First-principles data

## R3m InGaZnO4 with 25% of the In atoms replaced by La (3.1×10²¹ cm⁻³), crystal with Ga and Zn in separate layers, periodic array of neutral dopants, at the undoped r2SCAN lattice, site symmetry 3m
r2SCAN results
remark: not checked against measurements
mean nearest-neighbor distance of La: 2.358 Å
shortest nearest-neighbor distance of La: 2.350 Å
longest nearest-neighbor distance of La: 2.366 Å
displacement of La from the lattice site: 0.00 Å
mean nearest-neighbor distance of the replaced atom in the undoped host: 2.188 Å

## CuAl2 (I4/mcm), freestanding 2.9 nm thick membrane with (100) surface orientation, made, 29 atomic planes, both surfaces truncated at the Al plane 1.09 Å above the next Al plane, current in the [001] direction at 300 K
PBEsol on rescaled r2SCAN geometries results
remark: not checked against measurements
ballistic conductance per width: 34.1 G₀/nm
ballistic conductance per cross-sectional area: 0.910 ×10¹⁵ S/m²
ratio to the bulk's ballistic conductance per area: 0.796
ratio to the bulk's conductivity (at the same constant relaxation time): 0.653

## sinoite (Si2ON2), Co(i) center
G₀W₀@r2SCAN + r2SCAN relaxation energies results
remark: a lower state may be missing; less sure for a partly filled d or f shell; a charge may not be stable; an unsure finite-size correction; the carriers may be the host's own; the host's gap may be too narrow; not converged with the cell's size; not checked against measurements
transition level above valence band (-2/-3): 6.98 eV

## N_1 on Co(0001)
RPBE results
distance to the nearest Co atom (at the easiest hop's saddle): 1.72 Å
height above the clean surface's outermost atom (at the easiest hop's saddle): 1.03 Å
Bader charge (at the easiest hop's saddle): -0.93 e
magnitude of its Hirshfeld spin moment (at the easiest hop's saddle): 0.01 μB

## amorphous Al2O3 surface with an OH density of 7.2 nm⁻², reaction O-H* + AlMe2(OiPr) → O-AlMe2* + iPrOH (AlMe2(OiPr) = isopropoxodimethylaluminium) at a full inhibitor layer of aniline (bound by aniline + OH* → C6H6N* + H2O; 4.5 per nm²), 1.11 nm² surface unit cell, gas-phase pressure of 10 Pa
transition-state theory on optB88-vdW//r2SCAN+rVV10 results
remark: not checked against measurements; a higher saddle may lie on the way; one patch of a glass that a learned potential made; the slab has a lower form; with estimated vibrations
log10 of the rate constant of the reaction from the adsorbed state in s⁻¹ (250 °C): -18.7

## bare Mo(110), surface Mo atom (bonded to 10 Mo, and to Al of the adsorbate; level with the adsorbate-free surface's top heavy atom; one of 3 alike) beside reacted AlHMe2 (split into CH3Al (on Mo), H (on Mo) and CH3 (on Mo)), coverage 0.89 per nm²
RPBE ΔSCF on r2SCAN+rVV10 geometries results
remark: its lab check passed, but had no case like this; other products may be lower
core-level Mo 3d5/2 binding energy (from the Fermi level, calibrated to one measured line): 227.54 eV
core-level Mo 3d5/2 binding-energy shift (relative to the substrate's own line): -0.36 eV

## low quartz (SiO2), B(Si)-H(i) complex, net magnetization 1 μB (q = -1), 0 μB (q = -2)
r2SCAN results
remark: one charge is never the lowest (negative U); it has rearranged away from the named sites; the pair isn't bound at some charges; such energies were too low in their lab check
vertical photoionization energy (electron release from charge -2): 4.33 eV
vertical emission energy if radiative (hole capture at charge -2): 2.28 eV

## the gas-phase dissociative ionization e⁻ + TaCl4Br → TaCl3Br + Cl⁺ + 2 e⁻
ωB97M-V//ωB97X-D3(BJ) results
remark: not checked against measurements
thermochemical threshold energy at 0 K: 16.48 eV

## a-In–Ga–Zn–O with cation ratio In:Ga:Zn = 3:2:1, O atom (bonded to 1 In and 2 Ga at 1.85 to 2.20 Å), quenched, defect-free, sample ID 2
r2SCAN with semicore states results
remark: such values missed their lab check; a learned potential made the glass
quadrupole coupling C_Q of ¹⁷O: 6.06 MHz

## isolated Sc⁰–Sn⁰ atom pair, lowest electronic state found, relative to the separated-atom limit
scalar-relativistic LDA results
remark: not checked against measurements
interaction energy (0.25 Å apart): 10742.1 eV
interaction energy (0.3 Å apart): 7010.3 eV
interaction energy (0.35 Å apart): 4721.0 eV
interaction energy (0.4 Å apart): 3308.9 eV
interaction energy (0.45 Å apart): 2396.1 eV
interaction energy (0.5 Å apart): 1786.7 eV

## AlN(10-10) with all Al on-top sites singly occupied by NH2 and all N on-top sites by H, band of the rock of CH3 bonded to N (mixed with the rock of CH3 bonded to C; the 2nd highest in wavenumber of 3 such; 5 modes per cell) at the reacting site after the step N-H* + Hf(NEtMe)4 → N-Hf(NEtMe)3* + HNEtMe, 0.9 nm² per periodic cell
PBEsol results
remark: not checked against measurements; the product may have lower forms; rough, from few k-points
infrared intensity (per cell, summed over both in-plane directions): 83 km/mol

## pseudomorphic Al0.25Ga0.75N on GaN(0001), N atom (bonded to 1 Al at 1.90 Å and 3 Ga at 1.96 Å; 6.1 Å into the Al0.25Ga0.75N from the interface at the Ga face (0001) of GaN) in a stack
HSE06 ΔSCF results
remark: atoms' shifts narrowly missed their lab check; one small model of the interface; the alloy is an ordered stand-in; includes this model's interface dipole
core-level N 1s binding-energy shift (relative to the mean line inside the GaN): -0.04 eV

## dissociative attachment (e + IrO → Ir + O⁻, gas phase)
B2GP-PLYP-D3(BJ)//ωB97X-D3(BJ) results
remark: not checked against measurements; includes a large, rough spin-orbit shift; a ground state's spin is unsure
thermochemical threshold energy at 0 K: 3.42 eV

## N_O in free-standing monolayer BiOCl
r2SCAN+rVV10 results
remark: a further charge may be stable
most stable charge with Fermi level in mid gap: -1 e

## reaction Ir(MeCp)(chd)* → Ir(cyclo[C(CH2)CHCHCHCH])(chd)* + H* on Ir(111) precovered with 1.2 (MeCp) per nm², 1.61 nm² cell, chd: 1,3-cyclohexadiene
harmonic transition-state theory on RPBE//rev-vdW-DF2 results
remark: any barrier to entering the layer is left out; may be too fast, as any rise to the separated fragments isn't counted
log10 of the reaction probability per collision from the gas (300 °C, if the layer doesn't block it): -17.9

## the gas-phase dissociative electron attachment e⁻ + AsCl2(NEtMe) → AsCl(NEtMe) + Cl⁻
r2SCAN-D4//ωB97X-D3(BJ) results
remark: not checked against measurements
thermochemical threshold energy at 0 K: -0.24 eV

## TiN/o-Hf0.5Zr0.5O2/TiN stack in short circuit ((001)-oriented Pca2_1 film, Ti-terminated (111) electrodes), 8-cation-layer single-domain film, chemically ordered alloy, rock-salt TiN electrodes strained to match it, abrupt interfaces, polarization relative to cubic fluorite, O-enriched top interface (1/2 atom added per outermost cation), polarized toward the top electrode
spin-polarized r2SCAN+rVV10 on geometries relaxed without spin results
remark: the same calculation in HSE06 missed its lab check
electron barrier (interface that the polarization points away from): 0.85 eV
electron barrier (interface that the polarization points toward): 0.44 eV
hole barrier (interface that the polarization points away from): 3.76 eV
hole barrier (interface that the polarization points toward): 4.17 eV

## gaseous TeS2⁺, doublet, rearranged, cation of: tellurium disulfide
ωB97X-D3(BJ) results
shortest Te-S distance: 2.305 Å
S-Te-S angle: 55 degrees

## Lu-Nb co-doped m-ZrO2 (P21/c), 6.25 cat% Lu and 6.25 cat% Nb, σ = 0, single SQS configuration, Zr28Lu2Nb2O64
HSE06 on r2SCAN+rVV10 geometries results
remark: not checked against measurements
highest filled level relative to the polar Pca21 phase's (aligned at the anions): -0.01 eV
lowest empty level relative to the polar Pca21 phase's (aligned at the anions): -0.10 eV

## amorphous Ta2O5 with 4.7 OH per nm², reaction C2H5O* → C2H4 + O* + H* at a full inhibitor layer of ethanol (bound by EtOH + OH* → C2H5O* + H2O; 4.7 per nm²), 1.27 nm² cell
transition-state theory on rev-vdW-DF2//r2SCAN+rVV10 results
remark: r2SCAN+rVV10 missed its lab check on layers' densities and losses; one patch of a glass that a learned potential made; the slab has a lower form
Arrhenius activation energy of the forward reaction (250 °C): 1.82 eV
log10 of the rate constant of the forward reaction in s⁻¹ (250 °C): -4.8
log10 of the reverse rate constant in s⁻¹ (250 °C): 6.9

## gas-phase ligand exchange between AlF3 and SiH2Cl2 to form AlHF2 and SiHCl2F
transition-state theory with Eckart tunneling on CCSD(T)//ωB97X-D3(BJ) results
remark: not checked against measurements
log10 of the rate constant in cm³ molecule⁻¹ s⁻¹ (100 °C, high-pressure limit): -20.0
log10 of the rate constant in cm³ molecule⁻¹ s⁻¹ (200 °C, high-pressure limit): -18.8
log10 of the rate constant in cm³ molecule⁻¹ s⁻¹ (300 °C, high-pressure limit): -18.0
log10 of the rate constant in cm³ molecule⁻¹ s⁻¹ (400 °C, high-pressure limit): -17.4

## amorphous Si3N4 film surface with NH2 and NH site densities of 4.3 and 4.3 nm⁻², respectively, full inhibitor layer of benzotriazole (bound by benzotriazole + NH2* → C6H4N3* + NH3), 1.16 nm² supercell, coverage of 3.4 molecules/nm²
r2SCAN+rVV10 results
remark: one patch of a glass that a learned potential made; the slab has a lower form
diameter of the widest opening once the most weakly held molecule is removed: 3.7 Å
fraction of the surface covered by the molecules' van der Waals spheres: 0.81
diameter of the widest opening: 2.6 Å
mean height of the molecules' top atoms above the surface: 5.2 Å

## AlClF adsorbed on Al-terminated Al3Ti(110)
rev-vdW-DF2 results
net Bader charge on the adsorbate: -0.71 e
work function change on adsorption (one adsorbate per 1.4 nm²): 0.38 eV
highest harmonic wavenumber of the adsorbate: 504 cm-1

## gaseous TaHCl, name: chlorohydridotantalum
ωB97M-V//ωB97X-D3(BJ) results
remark: a ground state's spin is unsure
ground-state spin multiplicity: 4